DFT results

With BEEF-vdW, we obtain for orthorhombic Sc3Ti3In2 (space group Amm2) a N(E) within ~0.2 eV of EF of 1.387 states/eV per atom, a spin polarization near EF of -26.54 % and a largest local spin magnetic moment μ_spin of 0.455 Bohr magnetons.